Al1 B1 Y1 (Cmcm); PET-OMat-S (machine-learned potential); shear modulus (Hill average): 51.67 GPa; Young's modulus (Hill average): 127.7 GPa; Poisson's ratio (Hill average): 0.236; longitudinal speed of sound in a polycrystal: 6.126 km/s; transverse speed of sound in a polycrystal: 3.602 km/s; elastic Debye temperature: 456.9 K
Cd3 Pb1 S4 (Pm3̄m); DFT-LDA; bulk modulus: 79 GPa
Ag4 Pd1 Pt1 (Pmmm); r2SCAN meta-GGA; density of states within about 0.2 eV of the Fermi level: 0.273 states/eV per atom
Al1 I6 Rh1 (C2); SevenNet-0+D3(BJ) (machine-learned potential); bulk modulus: 18 GPa
Ti2PtNiGe2 (R3m), +1% uniaxial strain along [0001]; r2SCAN meta-GGA; energy relative to the unstrained cell: 1.171 meV/atom; uniaxial stress, positive in tension: 2.308 GPa
Ag2 Ba2 La2 S5 Se1 (Cm), fixed Sr₂La₂Ag₂SeS₅ cell; HSE06 hybrid DFT; computed smallest direct gap: 1.909 eV
Ge4 Hf4 Ni1 Pt3 (R3m); GGA-PBEsol (remark: without LO-TO splitting); highest zone-center phonon frequency: 261 cm⁻¹
P1 S2 Sc1 Se2 (C2); PET-OMat-S+D3(BJ) (machine-learned potential); lowest optical phonon at the zone centre (negative if imaginary): 50.45 cm⁻¹
Se2 Te1 Zn3 (P3m1); GGA-PBEsol (remark: without LO-TO splitting); highest zone-center phonon frequency: 227 cm⁻¹
Cd1 Pb3 Se3 Te1 (R3m); GGA-PBEsol; mean electron effective mass: 0.22 electron masses
BaCu2AlS4 (I-42m); GGA-PBEsol; density of states within about 0.2 eV of the Fermi level: 0.457 states/eV per atom; shear modulus (Hill average): 22.76 GPa; Young's modulus (Hill average): 61.37 GPa; elastic constant C11: 114.4 GPa; elastic constant C12: 77.68 GPa; elastic constant C13: 48.45 GPa
Ge3 Pt6 Si1 (C2/m), uniaxially strained by +1.6% along [100], zero transverse strain; r2SCAN meta-GGA; density of states within about 0.2 eV of the Fermi level: 0.361 states/eV per atom; energy relative to the unstrained cell: 3.385 meV/atom; uniaxial stress, positive in tension: 4.141 GPa
Ag1 Na1 S4 Sn1 Zn1 (I4̄); r2SCAN meta-GGA; computed smallest direct gap: 1.335 eV
BaCa2Bi2 (P-3m1); r2SCAN meta-GGA; volume: 41 Å³ per atom
Ge5 Si2 Sn1 (Amm2); HISS; computed band gap: 0.6 eV
Al1 Ta1 Zn1 (P4/nmm), fixed TaAuAl cell; GGA-PBEsol; density of states within about 0.2 eV of the Fermi level: 0.485 states/eV per atom; Drude plasma energy (mean over directions): 5.000 eV; Drude plasma energy (in the basal plane): 5.556 eV; Drude plasma energy (along c): 3.642 eV; resistivity times mean free path, ρλ (mean over directions): 12.06 10⁻¹⁶ Ω m²; resistivity times mean free path, ρλ (in the basal plane): 9.802 10⁻¹⁶ Ω m²